Simulation summary

## aqueous cleavage of the Si-Si bond of SiH3-SiH3 (a cluster model of silicon) by HF with H3O⁺, direct reaction with 1 M pre-associated etchant without forming an adduct, 3 extra explicit solvent waters
ωB97M-V/C-PCM//B3LYP-D4 results
remark: this method missed its lab check
activation free energy at 25 °C (largest rise from the reactants or any earlier minimum): 155.9 kJ/mol
log10 of the per-bond transition state theory rate in s⁻¹ at 25 °C with 1 M preformed etchant complex: -14.5

## the gas-phase reaction Si(nPr)(OMe)3 → SiH(nPr)(OMe)2 + HCHO
PBE0-D3(BJ) results
remark: not checked against measurements
ΔH_rxn at 298 K: 210.1 kJ/mol
reaction entropy at 298 K and 1 bar: 158 J/(mol K)

## the gas-phase oxidative addition W(CO)5 + CH3CH2I → W(C2H5)I(CO)5
ωB97X-D3(BJ) results
net atomic charge of W in the product from Hirshfeld population analysis: 0.09 e

## silicon (100)-(2×1) surface, dimer dangling bonds each saturated by one H, reaction Si-H* + Ru(EtCp)(dmpd) → Si-Ru(EtCp)* + Hdmpd (ligand exchange on a hydrogen-ended surface; dmpd = 2,4-dimethylpentadienyl), surface supercell of 1.18 nm²
rev-vdW-DF2//r²SCAN+rVV10 results
remark: not checked against measurements
activation barrier from the adsorbed state: 1.31 eV
ΔE‡ measured from the infinitely separated reactants: 0.75 eV
E_b,rev referenced to the adsorbed products: 1.32 eV
overall activation energy, largest rise from any state to a later one, with desorption included: 1.50 eV

## interstitial H near the interface of amorphous HfO2 on amorphous InGa3Zn2O8, 1.1 Å into the amorphous InGa3Zn2O8 from interface 1, bonded to 1 O at charge +1, bonded to 2 Zn at charge -1
DFT-r2SCAN results
remark: one site in one model; one charge is only metastable; the same calculation in HSE06 missed its lab check
E_t − E_v (+1/-1), a-InGa3Zn2O8: 2.87 eV

## amorphous Al2O3 surface bearing 7.2 OH groups per nm², MoO2Cl2 adsorbed on a full inhibitor layer of (diethylamino)trimethylsilane (bound by SiMe3(NEt2) + H* → SiC3H9* + C4H11N; 2.7 per nm²), supercell area of 1.11 nm²
transition-state theory on ωB97M-V//r²SCAN+rVV10 results
remark: not checked against measurements; one patch of a glass that a learned potential made; the slab has a lower form; with estimated vibrations
250 °C rate constant for desorption as the intact molecule, as log10(k/s⁻¹): 12.5

## adsorbed Ni(CH2CHCH2)2 on Al/Ni-terminated NiAl(110)
optB88-vdW//rev-vdW-DF2 results
remark: the same calculation in rev-vdW-DF2 missed its lab check
E_ad (negative = bound): -0.99 eV
E_f [reference phases: Ni(s), CH4(g), H2(g)]: 6.27 eV

## W on Ni's site in amorphous Ni60Nb40, mean over sites
RPBE on r²SCAN geometries results
remark: not checked against measurements; a learned potential made the glass; only 2 sites gave a value
substitution energy relative to bulk W and bulk Ni: 1.27 eV